DFT results

RPBE//r2SCAN+rVV10 gives the reaction O-TaCl4* + ZnEt2 → O-TaEtCl3* + ZnEtCl (ligand swap with a co-reactant; following O-H* + TaCl5 → O-TaCl4* + HCl; the grafted Ta is bonded to one O and one OH of the surface) on α-cristobalite SiO2(101) with single silanols (one OH per surface Si) at 4.9 per nm² (1.63 nm² simulation cell) (remark: not checked against measurements; no saddle was found; the barrier from the intact adsorbed state is unknown) an overall barrier (largest rise from any state to a later one, desorption included) of 0.28 eV.
RPBE on rescaled rev-vdW-DF2 geometries gives B diffusing outward at the Mo(110) surface (1.8 B/nm², most stable site at 2.15–4.3 Å depth → most stable site at depth ≤ 2.15 Å) (remark: not checked against measurements) an overall barrier (without zero-point energy) of 0.99 eV.
r2SCAN+rVV10 gives the etch step *RuCl3 + *Cl → RuCl4(g) (the Ru is an adatom, and takes Cl from the terrace) on Ru(0001) + 4.0 Cl nm⁻² (terrace) (in-plane supercell area: 1.01 nm2) (remark: not checked against measurements; a lower path may exist; a structure isn't fully relaxed; the open-shell product is less sure; the saddle may be that of another motion) an overall barrier (largest rise from any state to a later one, desorption included) of 6.40 eV.
ωB97M-V//r2SCAN+rVV10 predicts that the ligand transfer F* + Al(CH3)3 → CH3* + AlF(CH3)2, which hands CH3 to a top Ga atom (originally bonded to 5 F) on GaF3(01-12) slab at its fivefold-coordinated site (in-plane supercell area: 2.01 nm2) (remark: r2SCAN+rVV10 missed its lab check on barriers; no saddle was found; the barrier from the intact adsorbed state is unknown) has an overall barrier (largest rise from any state to a later one, desorption included) of 1.92 eV.
RPBE on rescaled rev-vdW-DF2 geometries gives O diffusion into the Nb(110) surface (O coverage 1.6 atoms/nm², from the most stable surface site to the most stable subsurface site up to 2.15 Å deep) an overall barrier (without zero-point energy) of 1.88 eV.
RPBE//r2SCAN+rVV10 gives the etch step *Hf + *OH + HBr(g) → *Hf-Br + H2O(g) (HBr turning OH into H2O) on amorphous HfO2 with an OH coverage of 6.7 nm⁻² (in-plane supercell area: 1.19 nm2) (remark: not checked against measurements; no saddle was found; one patch of a glass that a learned potential made; the barrier from the intact adsorbed state is unknown) an overall barrier (largest rise from any state to a later one, desorption included) of 0.00 eV.
r2SCAN+rVV10 on rescaled rev-vdW-DF2 geometries predicts that C diffusion into the Rh(111) surface (C coverage 1.8 atoms/nm², from the most stable surface site to the most stable subsurface site up to 2.15 Å deep) (remark: the slab may have a lower magnetic state) has an overall barrier (without zero-point energy) of 1.13 eV.
RPBE//r2SCAN+rVV10 gives the etch step *IrO2 + *O → IrO3(g) (the Ir is an adatom, and takes O from the terrace) on Ir(111) with 1.0 O per nm² on its terrace (1.02 nm² cell) (remark: not checked against measurements; a higher saddle may lie on the way; the open-shell product is less sure) an overall barrier (largest rise from any state to a later one, desorption included) of 2.33 eV.